We ran r2SCAN+SOC on the (110) facet of TiSnS3Se in Imm2, no. 44 (5.0 Å film) and found that its density of electronic states g(E) within roughly 0.2 eV on either side of the Fermi level is 0.245 states/eV per atom.
We ran PBEsol on a (001) film of SrPd4Bi2 (about 11 Å thick (on the ordered crystal's own axes)) and found that its density of electronic states g(E) within roughly 0.2 eV on either side of the Fermi level is 0.657 states/eV per atom.
When the (001) facet of intermetallic Pt8PdAl2 in C2/m, no. 12 (5.9 Å film) is calculated with vdW-DF3-opt2, the density of electronic states g(E) within roughly 0.2 eV on either side of the Fermi level is 0.855 states/eV per atom.
We ran EV93 on Ti2PBi in P63/mmc, no. 194 and found that its density of electronic states g(E) within roughly 0.2 eV on either side of the Fermi level is 0.427 states/eV per atom.
We ran PBEsol on the (11-20) surface of Ba2PtPdGa6 in R-3m (9.8 Å film) (remark: doubtful: the cell's symmetry or starting geometry may have kept it from a lower structure) and found that its density of electronic states g(E) within roughly 0.2 eV on either side of the Fermi level is 0.432 states/eV per atom.
We ran r2SCAN+SOC on the (110) surface of PdAuSn in I4mm (7.5 Å film) and found that its density of electronic states g(E) within roughly 0.2 eV on either side of the Fermi level is 0.413 states/eV per atom.
When the (11-20) facet of intermetallic Sr6Pt2Au in P-31m, no. 162 (7.4 Å film) is calculated with HISS, the density of electronic states g(E) within roughly 0.2 eV on either side of the Fermi level is 0.548 states/eV per atom.
We ran BEEF-vdW on the cobalt germanide CoGe in Pnma, no. 62 and found that its density of electronic states g(E) within roughly 0.2 eV on either side of the Fermi level is 0.775 states/eV per atom.
When the (10-10) facet of intermetallic TaW6 in R-3, no. 148 (10.3 Å film) is calculated with PBEsol, the density of electronic states g(E) within roughly 0.2 eV on either side of the Fermi level is 0.703 states/eV per atom.
When the (11-20) facet of vanadium tungsten tantalum carbide VWTaC3 in P3m1, no. 156 (4.6 Å film) is calculated with rev-vdW-DF2, the density of electronic states g(E) within roughly 0.2 eV on either side of the Fermi level is 0.608 states/eV per atom.
When the (100) surface of TiV5 in Cmmm (4.3 Å film) is calculated with r2SCAN+D3(BJ), the density of electronic states g(E) within roughly 0.2 eV on either side of the Fermi level is 1.084 states/eV per atom.
We ran HISS on the (11-20) surface of MgB in R-3m (7.8 Å film) and found that its density of electronic states g(E) within roughly 0.2 eV on either side of the Fermi level is 0.233 states/eV per atom.
When the (0001) facet of Rh in R-3m, no. 166 (19.6 Å film) is calculated with rMS-RPBEl, the density of electronic states g(E) within roughly 0.2 eV on either side of the Fermi level is 1.553 states/eV per atom.
When the (001) facet of intermetallic Ca8Mg2Rh in C2/m, no. 12 (20.1 Å film) is calculated with r2SCAN, the density of electronic states g(E) within roughly 0.2 eV on either side of the Fermi level is 0.901 states/eV per atom.
We ran r2SCAN on the (100) facet of NpAsTe in P4/nmm, no. 129 (8.1 Å film) (remark: doubtful: the cell isn't fully relaxed) and found that its density of electronic states g(E) within roughly 0.2 eV on either side of the Fermi level is 0.416 states/eV per atom, its electron spin polarization in an energy window around EF is 84.85 % and its highest spin moment of any atom is 3.697 μB.
When the (110) surface of DyHg in Pm-3m (7.8 Å film) is calculated with r2SCAN (remark: doubtful: the cells may be in different spin or electronic states, so their differences needn't come from the stated change), the density of electronic states g(E) within roughly 0.2 eV on either side of the Fermi level is 1.850 states/eV per atom, the electron spin polarization in an energy window around EF is -56.94 % and the highest spin moment of any atom is 4.660 μB.
We ran MS-B86bl on a free-standing 2D crystal of chromium palladium telluride Cr2PdTe6 in P-31m, no. 162 (2 layers) and found that its density of electronic states g(E) within roughly 0.2 eV on either side of the Fermi level is 0.354 states/eV per atom, its electron spin polarization in an energy window around EF is 14.09 % and its highest spin moment of any atom is 2.986 μB.
We ran r2SCAN on the (110) facet of intermetallic RhPd8 in I4/mmm, no. 139 (11.6 Å film) and found that its density of electronic states g(E) within roughly 0.2 eV on either side of the Fermi level is 2.084 states/eV per atom.
When the calcium plutonium oxide CaPuO4 in R-3m, no. 166 is calculated with r2SCAN (remark: doubtful), the density of electronic states g(E) within roughly 0.2 eV on either side of the Fermi level is 0.521 states/eV per atom and the electron spin polarization in an energy window around EF is 100 %.
When Mg2Y3In in P-3m1 is calculated with PBEsol, the density of electronic states g(E) within roughly 0.2 eV on either side of the Fermi level is 0.938 states/eV per atom, the G_VRH is 29.84 GPa, the E_VRH is 75.10 GPa, the C11 is 109.2 GPa, the C12 is 30.92 GPa and the C13 is 16.33 GPa.
We ran HSE03 on the (001) facet of intermetallic WPt2 in Cmcm, no. 63 (11.3 Å film) and found that its density of electronic states g(E) within roughly 0.2 eV on either side of the Fermi level is 0.393 states/eV per atom.
We ran PBEsol on a (100) thin film of intermetallic MgAgCu2 (about 10 Å thick ({110} on the underlying tetragonal axes), with Au for the outermost Ag) and found that its density of electronic states g(E) within roughly 0.2 eV on either side of the Fermi level is 0.388 states/eV per atom.
We ran r2SCAN on intermetallic Co6Pd in I4/mmm, no. 139 and found that its density of electronic states g(E) within roughly 0.2 eV on either side of the Fermi level is 0.752 states/eV per atom, its electron spin polarization in an energy window around EF is -61.24 % and its highest spin moment of any atom is 2.049 μB.
When the (11-20) facet of intermetallic MoRu2Co in P-6m2, no. 187 (8.1 Å film) is calculated with r2SCAN, the density of electronic states g(E) within roughly 0.2 eV on either side of the Fermi level is 0.851 states/eV per atom, the electron spin polarization in an energy window around EF is -21.00 % and the highest spin moment of any atom is 2.136 μB.
We ran HSE12s on the calcium nickel silicide CaNiSi3 in I4mm, no. 107 and found that its density of electronic states g(E) within roughly 0.2 eV on either side of the Fermi level is 0.245 states/eV per atom.
We ran LDA on a (100) film of La3Pd (about 7 Å thick) and found that its density of electronic states g(E) within roughly 0.2 eV on either side of the Fermi level is 1.273 states/eV per atom.
When the tantalum niobium carbide Ta2NbC3 in P-3m1, no. 164 is calculated with HSE06, the density of electronic states g(E) within roughly 0.2 eV on either side of the Fermi level is 0.273 states/eV per atom.
We ran PBEsol on the (010) facet of intermetallic Fe2CoNi3 in Cmmm, no. 65 (5.2 Å film) and found that its density of electronic states g(E) within roughly 0.2 eV on either side of the Fermi level is 1.023 states/eV per atom and its highest spin moment of any atom is 3.015 μB.
When the (001) surface of CrIrCo2 in Cmcm (4.0 Å film) is calculated with HSE03, the density of electronic states g(E) within roughly 0.2 eV on either side of the Fermi level is 0.372 states/eV per atom, the electron spin polarization in an energy window around EF is -1.16 % and the highest spin moment of any atom is 3.047 μB.
We ran r2SCAN on the (11-20) facet of intermetallic Ni2Cu2Al3 in R3m, no. 160 (6.7 Å film) and found that its density of electronic states g(E) within roughly 0.2 eV on either side of the Fermi level is 0.640 states/eV per atom.
When the (001) facet of intermetallic Ti3MoRh in Cmcm, no. 63 (6.6 Å film) is calculated with r2SCAN+SOC, the density of electronic states g(E) within roughly 0.2 eV on either side of the Fermi level is 0.841 states/eV per atom.
We ran SOGGA on the (110) facet of Hf3Zr2C2N3 in I4mm, no. 107 (9.1 Å film) and found that its density of electronic states g(E) within roughly 0.2 eV on either side of the Fermi level is 0.201 states/eV per atom.